amorphous InGaZnO4, Zn atom (with a share of the trapped electrons; neighbours O at 1.99, 2.02, 2.04 and 2.19 Å; nearest metal In at 2.73 Å; 2.15 Å from the defect) at an O vacancy (charge 0; the missing O was bonded to 2 In, 1 Ga and 1 Zn; nearest metals In at 2.1 Å, Zn at 2.2 Å, In at 2.3 Å, Ga at 2.4 Å and Zn at 3.3 Å); LAK on r2SCAN geometries (remark: such values missed their lab check; a learned potential made the glass); C_Q (e²qQ/h) of ⁶⁷Zn 9.5 MHz; quadrupolar asymmetry parameter η_Q 0.19
amorphous indium gallium zinc oxide with an atomic ratio of In:Ga:Zn = 1:3:2, O atom (bonded to 1 In, 1 Ga and 2 Zn; 2.86 Å from the defect) at interstitial H (charge -1; as H on metal; nearest metals In at 1.8 Å, Ga at 2.7 Å, Ga at 2.7 Å, Zn at 2.8 Å and Zn at 2.9 Å); HSE06 on r2SCAN geometries (remark: such values missed their lab check; a learned potential made the glass; usually not the lowest form at this charge; the sign means little, as η is near 1); ¹⁷O QCC (C_Q) 3.49 MHz
α-AlF₃(011̄2) at the pentacoordinated surface site, reaction AlCl2* + F* + HCl(g) → AlCl3* + HF(g) at a top Al atom (originally bonded to 5 F), 1.92 nm^2 surface supercell; RPBE//r2SCAN+rVV10 (remark: not checked against measurements; a state may be metastable); energy of reaction for ligand uptake 0.68 eV
cubic diamond (C), Mg substitutional, q = +1, S = 3/2, without phonon–carrier scattering, n_def = 1×10²⁰ cm⁻³; PBEsol (partly with r2SCAN force constants) + T-matrix and Boltzmann transport (remark: the same calculation in r2SCAN missed its lab check on dopants that give free carriers; leaves out scattering by the defect's spin or reorientation; from a small supercell, whose images affect the defect strongly); loss of lattice thermal conductivity (LTC) at 300 K 73 %; 1/κ_defective − 1/κ_pristine at 300 K 1.2 m K/kW
amorphous In-Zn oxide (In:Zn = 1:1), In atom (bonded to 6 O; 3.74 Å from the defect) at an O vacancy (charge 0; the missing O was bonded to 1 In and 3 Zn; nearest metals Zn at 1.5 Å, Zn at 1.7 Å, Zn at 1.7 Å, Zn at 2.7 Å and In at 3.0 Å); r2SCAN meta-GGA (remark: not checked against measurements; a learned potential made the glass; it may ionize in a larger cell; includes a lasting rearrangement of the glass; with the core hole its sign may differ); initial-state In 1s core-level binding energy shift relative to the In average in the defect-free film -0.24 eV; In 1s binding energy shift without final-state effects, relative to the same atom in the absence of the defect -0.16 eV
gaseous InMe2(OiPr)⁺, doublet, cation of: isopropoxodimethylindium; ωB97X-D3(BJ); zero point energy (ZPE) 4.565 eV
gas-phase reaction Mg(hmds)2 → Mg(hmds) + hmds, hmds: bis(trimethylsilyl)amido; ωB97M(2)//PBE0-D3(BJ) (remark: not checked against measurements); bond dissociation enthalpy (BDE) at 298 K 405.0 kJ/mol
Ir in Fm3̄m, La diffusion by exchange with a vacancy, occupying the Ir lattice site, associated with a missing Ir atom; RPBE on r2SCAN geometries (remark: not checked against measurements); 3D migration barrier 2.28 eV; E_saddle,max (solute hops) − E_min (solute–vacancy pair) 2.28 eV
perovskite-phase SrTiO₃, P1̄ film in (111) orientation, strained -0.5% along both in-plane directions, a ≤ b ≤ c in the pseudocubic basis; r2SCAN+rVV10 (remark: not checked against measurements; functionals disagree on whether it's polar; its symmetry isn't settled; omits the quantum motion that keeps real SrTiO3 non-polar); ionic polarization P_ion (nominal charges) 0.0 μC/cm2
clean Cu(111), inhibitor layer of ethanethiol (bound by EtSH → C2H5S* + ½ H2), simulation cell cross-section 1.48 nm²; r2SCAN+rVV10 (remark: this method missed its lab check on layers' densities and losses); ΔE_rxn per added molecule, 0 → 0.7 nm⁻² -1.36 eV; ΔE_rxn per added molecule, 0.7 → 1.3 nm⁻² -1.41 eV; ΔE_rxn per added molecule, 1.3 → 2 nm⁻² -1.42 eV; ΔE_rxn per added molecule, 2 → 2.7 nm⁻² -1.39 eV; ΔE_rxn per added molecule, 2.7 → 3.4 nm⁻² -1.47 eV; ΔE_rxn per added molecule, 3.4 → 4 nm⁻² -1.36 eV
(314̄1) boundary between twin-related grains of close-packed hexagonal Ru; r2SCAN meta-GGA; nearest-neighbour Ru–Ru spacing (minimum) 2.41 Å
rupture of the Si–N bond of Si(NHSiH₃)₂(NH₂)-NH₂ (a molecular model of silicon nitride) by a water molecule aided by the H₂PO₄⁻ anion under aqueous conditions, microsolvated by 3 extra waters, 1 mol/L etchant, associative route; r2SCAN-D4/SMD//B3LYP-D4 (remark: this method missed its lab check; in ωB97M-V/SMD it lies below a neighboring minimum, so is no barrier from that side); ΔG(isolated reactants → H-transfer TS4) at 25 °C -17.2 kJ/mol
α-cristobalite SiO₂(101) slab terminated by 4.9 single Si–OH groups per nm² of surface, etch step (*O)3Si(CH3) + HCl(g) → (*O)3SiCl + CH4(g) (HCl replacing CH3), supercell cross-section 1.63 nm²; transition-state theory on r2SCAN+rVV10 (remark: this method missed its lab check on barriers); log10 of the rate of passage through the TS in s⁻¹ per free site from the gas-phase reactant at 1 Torr and 25 °C -24.6; log10 of the rate of passage through the TS in s⁻¹ per free site from the gas-phase reactant at 1 Torr and 250 °C -12.8; log10 of the rate of passage through the TS in s⁻¹ per free site from the gas-phase reactant at 1 Torr and 600 °C -6.5; decadic logarithm of the barrier-crossing rate constant in s⁻¹ from the adsorbed state at 25 °C -20.8; decadic logarithm of the barrier-crossing rate constant in s⁻¹ from the adsorbed state at 250 °C -6.5; decadic logarithm of the barrier-crossing rate constant in s⁻¹ from the adsorbed state at 600 °C 1.1
hydroxylated monoclinic ZrO₂ (1̄11) surface with a bridging OH density of 4.5 nm⁻², dichlorobis(cyclopentadienyl)hafnium adsorbed, 1.33 nm² supercell, gas pressure 10 Pa; transition-state theory on HSE06-D3(BJ)//r2SCAN+rVV10 (remark: not checked against measurements; includes a rearrangement of the surface); log₁₀ of the equilibrium fractional surface coverage of the undissociated molecule at 250 °C, reactions excluded 0.0
cubic GaP, vacancy on the P sublattice, net charge +3 per defect, number density 1 x 10^20/cm^3, scattering by free charge carriers excluded; r2SCAN + T-matrix and Boltzmann transport (remark: this method missed its lab check on dopants that give free carriers; the defect's scattering is probably a little low; a lower structure may have been missed; this charge state may not be the stable one); κ_L (300 K, boundary MFP 20 nm) 5.35 W/(m K); κ_L (300 K, boundary MFP 100 nm) 9.77 W/(m K); κ_L (300 K, boundary MFP 1000 nm) 15.7 W/(m K)
amorphous indium gallium zinc oxide with an atomic ratio of In:Ga:Zn = 5:1:6, In atom (neighbours O at 2.02, 2.06, 2.14, 2.17 and 2.19 Å; nearest metal Ga at 3.07 Å; 2.64 Å from the defect) at an O vacancy (charge +1; the missing O was bonded to 1 In, 1 Ga and 2 Zn; nearest metals Ga at 1.7 Å, Zn at 1.8 Å, Zn at 2.0 Å, In at 2.6 Å and Zn at 3.3 Å); LAK on r2SCAN geometries (remark: not checked against measurements; a learned potential made the glass; the isotropic part lacks core polarization; this form is never the stable one in HSE06); A_iso(¹¹⁵In) -57.8 MHz; smallest-magnitude principal value of the ¹¹⁵In hyperfine tensor -52.1 MHz; principal value of A(¹¹⁵In) with the second-largest magnitude -59.5 MHz; ¹¹⁵In HFCC (largest-magnitude principal component) -61.9 MHz
amorphous gallium zinc oxide with an atomic Ga:Zn ratio of 5:1, metal with the most spin at an O vacancy (charge +1); LAK on r2SCAN geometries (remark: not checked against measurements; a learned potential made the glass; the isotropic part lacks core polarization; such forms are almost never the stable ones; some sites may ionize in a larger cell; some sites aren't minima in HSE06); isotropic ⁶⁹Ga hyperfine coupling (mean over 29 sites where that is Ga) 2407 MHz; isotropic ⁶⁹Ga hyperfine coupling (lowest of 29 sites where that is Ga) 661 MHz; isotropic ⁶⁹Ga hyperfine coupling (highest of 29 sites where that is Ga) 4417 MHz; scatter (1σ) of the isotropic ⁶⁹Ga hyperfine coupling (over 29 sites where that is Ga) 1044 MHz; isotropic ⁶⁹Ga hyperfine coupling (mean over the 22 sites where it's bonded to 3 O) 2535 MHz; isotropic ⁶⁹Ga hyperfine coupling (mean over the 7 sites where it's bonded to 4 O) 2002 MHz
bare CoSi2(111), ending in a Si-Co-Si trilayer, N atom (bonded to H, and to 3 Si of the surface) of intact adsorbed NH, coverage 0.91 per nm²; r2SCAN ΔSCF on r2SCAN+rVV10 geometries (remark: not checked against measurements; a bond of the surface opens); N 1s chemical shift from nitrogen bonded to 3 H in the free NH₃ molecule, vacuum-referenced by adding the adsorbate-free surface's work function -2.05 eV; initial-state component of the N 1s XPS chemical shift with respect to N coordinated by 3 H in gaseous NH₃, after addition of the adsorbate-free substrate's work function 2.89 eV; screening contribution to the N 1s binding energy shift with respect to N bound to 3 H in gaseous NH₃, with the work function of the adsorbate-free surface added -4.94 eV
bare Rh(111), reacted SiMe2Cl2 (split into C2H6ClSi (on Rh) and Cl (on Rh)), coverage 1.01 per nm²; r2SCAN on r2SCAN+rVV10 geometries (remark: other products may be lower); adsorbate-modified work function 4.65 eV
Σ = 57 (445)/[11̄0] symmetrical tilt boundary in BCC molybdenum; DFT (PBEsol) (remark: the same calculation in r2SCAN missed its lab check); excess energy of the grain boundary per unit area 2.050 J m-2
β-Si3N4(0001) with 6.0 NH2 and 6.0 NH per nm², etch step (*N)2(*NH)Si(NH2) + HI(g) → (*N)2(*NH)SiI + NH3(g) (HI replacing NH2), 1.50 nm² cell; r2SCAN+rVV10 (remark: this method missed its lab check on barriers; a higher saddle may lie on the way; the saddle covers only a later part of the step; the saddle may be that of another motion); energy barrier from the start of the reaction path 1.94 eV; transition-state energy relative to the separated reactants 0.67 eV
wurtzite ZnO, defect pair of N incorporated on the O sublattice and a Zn vacancy defect, charge +1, spin 1, about C1 symmetry, nucleus: Zn with 3 O at 1.92 to 1.94 Å and 1 N at 2.16 Å, 2.16 Å from the atom with the most spin; HSE06 hybrid DFT (remark: the isotropic part lacks core polarization); isotropic hyperfine coupling constant of ⁶⁷Zn 16.3 MHz; axial component (A∥ − A_iso)/2 of the ⁶⁷Zn hyperfine tensor 3.10 MHz
amorphous Ga-Zn oxide (Ga:Zn = 2:1), O atom (neighbours Ga at 1.80 Å (which has 4 O), Ga at 1.89 Å (3 O), Zn at 1.95 Å (4 O); 2.62 Å from the defect) at an O vacancy (charge +1; the missing O was bonded to 3 Ga; nearest metals Ga at 1.7 Å, Ga at 2.4 Å, Zn at 3.3 Å, Zn at 3.4 Å and Ga at 3.5 Å); HSE06 on r2SCAN geometries (remark: not checked against measurements; a learned potential made the glass; this form is never the stable one in HSE06); ¹⁷O Fermi contact term -61.8 MHz; smallest-magnitude principal value of the ¹⁷O hyperfine tensor -48.0 MHz; intermediate-magnitude principal value of the ¹⁷O hyperfine tensor -48.6 MHz; oxygen-17 principal hyperfine parameter A of largest magnitude -88.9 MHz
oxygen vacancy near the HfO₂/Si(001) interface, 2.6 Å into the amorphous HfO2 from interface 2, the lower (001) face of Si against HfO2, at a site bonded to 3 Hf, Fermi level at the VBM of Si, against O2 molecules; r2SCAN meta-GGA (remark: one site in one model; not checked against measurements); formation energy (q = +1) 5.09 eV; formation energy (q = 0) 6.42 eV
SiPh(OMe)3 adsorbed on amorphous HfO2 with 6.7 OH per nm², molecular adsorbate, areal density 0.42 nm⁻²; r2SCAN+rVV10 (remark: one small patch, and a learned potential made the glass); d_min(O_ads-Hf_surf) 2.39 Å; largest change in Si-O bond length on adsorption 0.035 Å; largest change in C-O bond length on adsorption 0.019 Å
Si(001)-(2×1):H surface (termination intact outside the sites involved), band of the antisymmetric deformation of GeH3 bonded to Ge (4 modes per cell) at the reacting site after the step Ge2H6(g) → GeH3* + GeH3* (at neighbouring atoms of two dimers in one row (bare Ge and bare Ge)), supercell cross-section 2.4 nm²; rev-vdW-DF2 (remark: not checked against measurements; the product may have lower forms); per-cell infrared absorption intensity for light polarized normal to the surface 4.5 km/mol
gaseous Zr(OMe)3(SMe), name: (methanethiolato)trimethoxozirconium; PBE0-D3(BJ)//ωB97X-D3(BJ) (remark: not checked against measurements; the ion is at best metastable); anion VDE 1.15 eV
Ta₄N₅ in I4/m, Co incorporated on the Ta sublattice; r2SCAN meta-GGA (remark: not checked against measurements); heat of solution of cobalt (references: bulk Co and bulk Ta) 2.56 eV
wurtzite AlN with In on 16.7% of the cation sites, (0001) film at -1% biaxial strain, one quasi-random Al40In8N48 cell, single domain; r2SCAN meta-GGA (remark: the same calculation in r2SCAN+rVV10 missed its lab check); d33,eff of a clamped film along the film normal 3.02 pm/V
gas-phase reaction Zn(NHtBu)2 → Zn(NH2)(NHtBu) + Me2C=CH2; CCSD(T)//PBE0-D3(BJ) (remark: not checked against measurements); ΔH‡ (298 K), one step 271.6 kJ/mol
amorphous In-Ga-Zn oxide (In:Ga:Zn = 1:3:6), O atom (bonded to 1 Ga and 3 Zn; 3.16 Å from the defect) at an O vacancy holding two H (charge +2; as one H on metal and a hydroxyl; the missing O was bonded to 1 Ga and 3 Zn; nearest metals Ga at 1.8 Å, Zn at 2.1 Å, Zn at 2.3 Å, Zn at 2.8 Å and Zn at 3.3 Å); r2SCAN meta-GGA (remark: not checked against measurements; a learned potential made the glass; the structure isn't a minimum in HSE06; without the cell's charged background, about 0.2 eV higher per unit of positive charge; with the core hole its sign may differ); initial-state O 1s core-level binding energy shift relative to the O average in the defect-free film 0.06 eV; O 1s binding energy shift without final-state effects, relative to the same atom in the absence of the defect 0.00 eV
Si₀.₅Ge₀.₅(100)-(2×1) slab whose dimer atoms each carry one H, C atom (in CH3O2; bonded to 2 H and 2 O) of reacted HCOOH (turned into CH3O2 (with H from the slab, on Si)), surface coverage 0.82 nm⁻²; PBEsol ΔSCF on r2SCAN+rVV10 geometries (remark: not checked against measurements; one random arrangement of the alloy; other products may be lower); ΔBE(C 1s) vs. C bonded to H and 2 O in HCOOH(g) -3.22 eV